Calculated properties

Formula & Case & Functional & Remark & Ground-state QTAIM charge of Al [e] & Bader charge on Al in the core-hole state, including the charge of the hole [e] & ΔN$_{Bader}$ of the adsorbate (core-hole state minus ground state, overestimates charge transfer) \\
\hline
hydroxylated α-Al2O3(0001), with 15.3 bridging OH per nm² & Al atom (in C4H10AlO4; bonded to 2 O, and to 3 O of the surface) of the adsorbed product of the step O-AlMe(OiPr)* + O3 → O-Al(OiPr)(OOOMe)* (earlier: AlMe2(OiPr) monomer binds at O-H and loses Me as CH4), coverage 0.73 per nm² & r2SCAN on r2SCAN+rVV10 geometries & the product may have lower forms & 2.49 & 2.93 & 0.30 \\